Calculated properties

Compound  Symmetry  Theory  Result
IrRh3La2Sb4  P-4m2  r2SCAN meta-GGA  volume 21.8 Å³ per atom
RbPuO5As  C2/c  r2SCAN+U  other spins edge below the valence band top 1.20 eV; other spins edge above the conduction band bottom 1.48 eV
InRh4Ca2Sb3  P-4m2  r2SCAN meta-GGA  width of hyperbolic range 0.00 eV; mean interband ε2 from 800 to 2500 nm 37
strontium gallium sulfide  Cccm  r2SCAN meta-GGA  bulk modulus 39 GPa